First-principles data

reaction acac* → CH3C(O)CC(CH3)O* + H* on Al-terminated RuAl(100), acac: acetylacetonate by RPBE//rev-vdW-DF2 → activation barrier from the adsorbed reactant 0.83 eV
reaction RhCp(CO)2* → Rh(cyclo[CCHCHCHCH])(CO)2* + H* on Rh(211) by rev-vdW-DF2 (remark: this method missed its lab check; a bond is so stretched that an adsorbate may be little more than its pieces; the barrier may be too low, as DFT didn't follow the whole path; it probably has a faster way to split) → activation barrier from the adsorbed reactant 0.51 eV
the reaction SiIN(C(CH3)(NCH(CH3)2))(CH(CH3)2)* → SiN(C(CH3)(NCH(CH3)2))(CH(CH3)2)* + I* on Si-terminated NiSi2(111) by RPBE//rev-vdW-DF2 → activation barrier from the adsorbed reactant 0.27 eV
loss of one H atom from adsorbed CH$_2$CHCHCH to the Mo(110) surface, leaving CHCHCHCH* and H* by rev-vdW-DF2 (remark: this method missed its lab check) → activation barrier from the adsorbed reactant 0.30 eV
dissociation of adsorbed NH$_3$ to adsorbed NH$_2$ and H on Ir(111) with 1.9 preadsorbed acetylacetonate ligands per nm², 1.61 nm² cell, acac: acetylacetonate by optB88-vdW//rev-vdW-DF2 (remark: the same calculation in rev-vdW-DF2 missed its lab check on clean surfaces' barriers) → activation barrier from the adsorbed reactant 1.36 eV, reverse activation barrier from the separately adsorbed products 0.75 eV
elementary step Si$_2$* → 2 Si* on NiAl(110) with mixed Al/Ni termination by r2SCAN+rVV10//rev-vdW-DF2 (remark: the same calculation in rev-vdW-DF2 missed its lab check; the saddle has no imaginary mode on a rigid slab) → activation barrier from the adsorbed reactant 0.38 eV
elementary step *SiH$_2$Cl → *SiH$_2$ + *Cl on the Si/Ti-terminated (131) facet of TiSi$_2$ (C54 structure, a < b < c) by r2SCAN+rVV10//rev-vdW-DF2 (remark: the same calculation in rev-vdW-DF2 missed its lab check) → activation barrier from the adsorbed reactant 0.26 eV
surface reaction cyclo[C(CH$_3$)(SiCl$_3$)CHCHCHCH](ads) → MeCp(ads) + SiCl$_3$(ads) on PtSi(011) with Si termination (b < a < c setting) by rev-vdW-DF2 (remark: this method missed its lab check; further bonds break past the saddle) → activation barrier from the adsorbed reactant 2.00 eV, energy of the transition state relative to the gas-phase reactant 0.17 eV
the reaction SiI2OC(CH3)(CHC(CH3)(O))* → SiIOC(CH3)(CHC(CH3)(O))* + I* on Si-terminated CoSi2(111) by rev-vdW-DF2 (remark: this method missed its lab check) → activation barrier from the adsorbed reactant 0.04 eV
loss of one H atom from adsorbed CH$_2$CHC to the Co(0001) surface, leaving CHCHC* and H* by r2SCAN+rVV10//rev-vdW-DF2 (remark: the same calculation in rev-vdW-DF2 missed its lab check) → activation barrier from the adsorbed reactant 0.67 eV
SiH$_3$Br(ads) → SiH$_3$(ads) + Br(ads) on Si-terminated Mo$_3$Si(110) by RPBE//rev-vdW-DF2 (remark: it probably has a faster way to split) → activation barrier from the adsorbed reactant 0.19 eV, energy of the transition state relative to the gas-phase reactant -0.73 eV
SiH$_2$OC(CH$_3$)(CHC(CH$_3$)(O))* → acac* + SiH$_2$* on the Si-terminated IrSi(011) surface (b < a < c), acac: acetylacetonate by RPBE//rev-vdW-DF2 (remark: the saddle is mainly another motion than the bond's breaking) → activation barrier from the adsorbed reactant 1.03 eV
Ta(CH$_3$C(CH$_2$)CH$_3$)F$_4$* → TaF$_4$* + CH$_3$C(CH$_2$)CH$_3$* on the Al-terminated Al$_3$Ta(110) surface by r2SCAN+rVV10//rev-vdW-DF2 (remark: the same calculation in rev-vdW-DF2 missed its lab check; the barrier may be too low, as DFT didn't follow the whole path) → activation barrier from the adsorbed reactant 1.02 eV
reaction Mo(CH3C(CH2)(CH3)N)((CH3)3CN)(N(CH3)2)2* → Mo((CH3)3CN)(N(CH3)2)2* + CH3C(CH2)(CH3)N* on Si-terminated tetragonal MoSi2(112) by rev-vdW-DF2 (remark: this method missed its lab check; the barrier may be far too high, as the path may not begin at the reactant's lowest pose) → activation barrier from the adsorbed reactant 1.47 eV
the reaction CH3I* → CH3* + I* on Al-terminated θ-CuAl2(001) by optB88-vdW//rev-vdW-DF2 (remark: the same calculation in rev-vdW-DF2 missed its lab check) → activation barrier from the adsorbed reactant 0.55 eV, energy of the transition state relative to the gas-phase reactant 0.00 eV
dissociation of SiCl$_3$I* into SiCl$_3$* and I* on the Si-terminated TiSi(210) surface (lattice parameters b < c < a) by r2SCAN+rVV10//rev-vdW-DF2 (remark: the same calculation in rev-vdW-DF2 missed its lab check) → activation barrier from the adsorbed reactant 0.24 eV, energy of the transition state relative to the gas-phase reactant -0.60 eV
SiH$_2$Cl(ads) → SiHCl(ads) + H(ads) on Si-terminated Mo$_5$Si$_3$(110) by RPBE//rev-vdW-DF2 → activation barrier from the adsorbed reactant 0.77 eV
SiF$_3$CH$_3$* ⟶ SiF$_2$CH$_3$* + F* at the Si-terminated (011) facet of RhSi (MnP structure type, lattice constants b < a < c) by optB88-vdW//rev-vdW-DF2 (remark: the same calculation in rev-vdW-DF2 missed its lab check) → activation barrier from the adsorbed reactant 0.79 eV, energy of the transition state relative to the gas-phase reactant 0.37 eV
elementary step SiF$_4$* + * → SiF$_3$* + F* on tetragonal WSi$_2$(112) with Si termination by RPBE//rev-vdW-DF2 (remark: DFT didn't follow the whole path) → activation barrier from the adsorbed reactant 1.31 eV, energy of the transition state relative to the gas-phase reactant 1.39 eV
HCO(ads) → CH(ads) + O(ads) on Si-terminated NbSi$_2$(10$\bar{1}$2) by RPBE//rev-vdW-DF2 → activation barrier from the adsorbed reactant 0.34 eV
loss of one H atom from adsorbed CH$_3$CN to the Cu(111) surface, leaving CH$_2$CN* and H* by rev-vdW-DF2 (remark: this method missed its lab check) → activation barrier from the adsorbed reactant 1.30 eV, energy of the transition state relative to the gas-phase reactant 0.83 eV
breakdown of Ti(NH$_3$)F$_4$ already adsorbed on N/Ti-terminated TiN(100) into TiF$_4$* and NH$_3$* by optB88-vdW//rev-vdW-DF2 (remark: the same calculation in rev-vdW-DF2 missed its lab check) → activation barrier from the adsorbed reactant 1.22 eV
ring-opening step cyclo[CCCHCH(O)CHCH]* -> CCHCH(O)CHCHC* on the Ru(10$\bar{1}$5) surface by rev-vdW-DF2 (remark: this method missed its lab check) → activation barrier from the adsorbed reactant 0.86 eV
cleavage of surface-bound SiN into adsorbed N and Si atoms on the Al-terminated (110) facet of γ-TiAl by rev-vdW-DF2 (remark: this method missed its lab check) → activation barrier from the adsorbed reactant 0.29 eV
surface reaction AlHCl_ads → AlCl_ads + H_ads on Al$_3$Sc(111), Al/Sc termination by r2SCAN+rVV10//rev-vdW-DF2 (remark: the same calculation in rev-vdW-DF2 missed its lab check) → activation barrier from the adsorbed reactant 0.33 eV
elementary step IrCl(CO)* → Ir(CO)* + Cl* at the Al/Ir-terminated (110) surface of IrAl by RPBE//rev-vdW-DF2 → activation barrier from the adsorbed reactant 0.54 eV
reaction AlH(Me-amd)* → Al(Me-amd)* + H* on Al/Rh-terminated RhAl(110), Me-amd: N,N'-dimethylacetamidinate by RPBE//rev-vdW-DF2 → activation barrier from the adsorbed reactant 0.06 eV
loss of one I atom from adsorbed WI$_2$ to the W(110) surface, leaving WI* and I* by rev-vdW-DF2 (remark: this method missed its lab check; a bond is so stretched that an adsorbate may be little more than its pieces; the path may not begin at the reactant's pose) → activation barrier from the adsorbed reactant 0.42 eV
Al(CH$_3$)$_2$ClI(ads) → Al(CH$_3$)$_2$I(ads) + Cl(ads) on Al-terminated Al$_3$Ti(110) by RPBE//rev-vdW-DF2 (remark: a lower path, on which other bonds change too, may exist) → activation barrier from the adsorbed reactant 0.74 eV
loss of one Cl atom from adsorbed AlCl$_2$ to the Ni(111) surface, leaving AlCl* and Cl* by optB88-vdW//rev-vdW-DF2 (remark: the same calculation in rev-vdW-DF2 missed its lab check) → activation barrier from the adsorbed reactant 0.12 eV
reaction HBr* → Br* + H* on N-terminated ε-TaN(10-11) by RPBE//rev-vdW-DF2 (remark: the saddle is mainly another motion than the bond's breaking) → activation barrier from the adsorbed reactant 0.06 eV, energy of the transition state relative to the gas-phase reactant -0.25 eV
cyclo[CH(SiI$_2$)CHCHCHCH]* → cyclo[CH(SiI)CHCHCHCH]* + I* on Ni-terminated δ-Ni$_2$Si(100) (axes b < a < c) by rev-vdW-DF2 (remark: this method missed its lab check) → activation barrier from the adsorbed reactant 0.06 eV